Computed values

crystal, case, functional, remark, log10 of the zero-point-corrected reverse rate per second (at 125 °C), log10 of the zero-point-corrected reverse rate per second (at 400 °C)
Si dangling bond back-bonded to two O atoms and one Si atom near the SiO2/Si0.75Ge0.25(110) interface (Si0.75Ge0.25 strained to Si), "1.4 Å into the amorphous SiO2 from interface 1, total charge 0, reaction: Si-H + HCl → Si-Cl + H2", RPBE + transition-state theory with a kT/h prefactor, one path at one site in one model; the products have a lower arrangement; not checked against measurements, -6.3, 1.8
a Si dangling bond (backed by two Si and one O) near the interface of SiO2 on Si(001), "1.2 Å into the Si from interface 1, total charge +1, reaction: Si-H + H on an anion → bare Si + H2", HSE06 + transition-state theory with a kT/h prefactor, one path at one site in one model; this method missed its lab check, 5.4, 8.7
SiO2 on Si0.5Ge0.5(001) with the in-plane lattice parameter of the Si0.5Ge0.5 fixed to that of Si, "Si dangling bond (backed by two Si and one Ge, a centre of the Pb family) near the interface, 0.9 Å into the Si0.5Ge0.5 from interface 1, total charge 0, reaction: Si-H + HF → Si-F + H2", r²SCAN+rVV10 + transition-state theory with a kT/h prefactor, one path at one site in one model; the products have a lower arrangement; not checked against measurements, -11.9, -1.5
"Si dangling bond (backed by one Ge, one O and one Si) near the interface of HfO2/SiO2 on Si0.75Ge0.25(001) strained to Si", "0.6 Å into the Si0.75Ge0.25 from interface 1, the upper (001) face of Si0.75Ge0.25 against SiO2, total charge 0, reaction: Si-H + H2S → Si-SH + H2", RPBE + transition-state theory with a kT/h prefactor, one path at one site in one model; an end point may not be fully relaxed; the products have a lower arrangement; not checked against measurements, -14.6, -3.1